Simulation summary

NbH10C4OS2Cl3 [P1] by r2SCAN+rVV10 -> elastic modulus c45 -0.3 GPa, elastic modulus c46 0.5 GPa, elastic modulus c56 -0.4 GPa
monoclinic ZnSiO3 pyroxene by r2SCAN -> elastic modulus c44 67.9 GPa, elastic modulus c55 50.9 GPa, elastic modulus c66 48.7 GPa, elastic modulus c15 31.4 GPa, elastic modulus c25 26.1 GPa, elastic modulus c35 21.9 GPa
CuMoO4 [P-1] by r2SCAN -> elastic modulus c24 15.2 GPa, elastic modulus c25 0.1 GPa, elastic modulus c26 4.8 GPa, elastic modulus c34 36.6 GPa, elastic modulus c35 8.8 GPa, elastic modulus c36 3.6 GPa
Sr2CaYTe4 [P2/m] by r2SCAN+rVV10 -> elastic modulus c11 79.2 GPa, elastic modulus c12 22.5 GPa, elastic modulus c13 32.3 GPa, elastic modulus c22 79.3 GPa, elastic modulus c23 33.4 GPa, elastic modulus c33 70.4 GPa